DFT results

r2SCAN predicts that PbZn3S4 (P-43m) (on the lattice of HgZn3S4) has a mean distance to the nearest neighbour of 2.356 Å and a mean distance from the Pb site to its 4 nearest neighbours of 2.682 Å.
r2SCAN gives D022 Ga$_{3}$Nb (uniaxial ε_[001] = +1.6%, ε$_{⊥}$ = 0) a mean distance to the nearest neighbour of 2.681 Å, a shortest distance from Ga to its first shell of neighbours of 2.681 Å and a longest distance from Ga to its first shell of neighbours of 2.915 Å.
r2SCAN predicts that MgBaPF (P4/nmm) (same cell size and shape as BaMgAsF) has a mean distance to the nearest neighbour of 2.648 Å and a mean distance from the P site to its 4 nearest neighbours of 2.627 Å.
r2SCAN gives TiN (titanium mononitride) (P$\bar{6}$2m) (same cell size and shape as TiO) a mean distance to the nearest neighbour of 2.020 Å and a mean distance from the N site to its 5 nearest neighbours of 2.070 Å.
HSE06 predicts that MgCdZn2S4 (P-42m) (+2% biaxial strain in the (001) plane, other dimensions held) has a mean distance to the nearest neighbour of 2.430 Å, a shortest distance from Cd to its first shell of neighbours of 2.553 Å and a longest distance from Cd to its first shell of neighbours of 2.553 Å.
HSE06 gives HgSr$_{2}$O$_{3}$ (R$\bar{3}$m) a mean distance to the nearest neighbour of 2.258 Å, a lattice constant a of 3.762 Å, a lattice constant c of 28.15 Å and a mean distance from the Sr site to its 6 nearest neighbours of 2.564 Å.
PBEsol gives Sn$_{2}$Ag (P6$_{3}$/mmc) (same cell size and shape as AgIn$_{2}$) a mean distance to the nearest neighbour of 2.870 Å and a mean distance from the Sn site to its 12 nearest neighbours of 3.182 Å.
r2SCAN gives AuVNb$_{2}$ (Ama2) (same cell size and shape as Nb$_{2}$VRh) a mean distance to the nearest neighbour of 2.570 Å and a mean distance from the Au site to its 12 nearest neighbours of 2.811 Å.
r2SCAN predicts that Al$_{2}$Ti (P2$_{1}$/m) (same cell size and shape as NiAl$_{2}$) has a mean distance to the nearest neighbour of 2.564 Å and a mean distance from the Ti site to its 12 nearest neighbours of 2.658 Å.
r2SCAN predicts that GaCuRhMg (F$\bar{4}$3m) (same cell size and shape as MgRhPdGa) has a mean distance to the nearest neighbour of 2.649 Å and a mean distance from the Cu site to its 8 nearest neighbours of 2.649 Å.
r2SCAN gives RbZnP (P-6m2) (on the lattice of KZnP) a mean distance to the nearest neighbour of 2.714 Å and a mean distance from the Rb site to its 12 nearest neighbours of 3.467 Å.
r2SCAN predicts that Zn2GeSiN4 (I-42m) (-3% uniaxial strain along [001], other dimensions held) has a mean distance to the nearest neighbour of 1.823 Å, a shortest distance from Si to its first shell of neighbours of 1.748 Å and a longest distance from Si to its first shell of neighbours of 1.748 Å.
r²SCAN+rVV10 gives PbC$_{2}$O$_{4}$ (lead oxalate) (C2/c) (same cell size and shape as SnC$_{2}$O$_{4}$) a mean distance to the nearest neighbour of 1.420 Å and a mean distance from the Pb site to its 4 nearest neighbours of 2.450 Å.
r2SCAN gives Ta3ZrVN5 (P3m1) (on the lattice of Ta3NbVN5) a mean distance to the nearest neighbour of 2.173 Å and a mean distance from the Zr site to its 6 nearest neighbours of 2.286 Å.
r2SCAN predicts that Lu3N2 (P-3m1) (on the lattice of Sc3N2) has a mean distance to the nearest neighbour of 2.235 Å and a mean distance from the Lu site to its first shell of neighbours of 2.259 Å.
r2SCAN gives InCd$_{2}$KSe$_{4}$ (I$\bar{4}$2m) (+3% (001) biaxial strain, out-of-plane dimension fixed) a mean distance to the nearest neighbour of 2.730 Å, a shortest distance from In to its first shell of neighbours of 2.612 Å and a longest distance from In to its first shell of neighbours of 2.612 Å.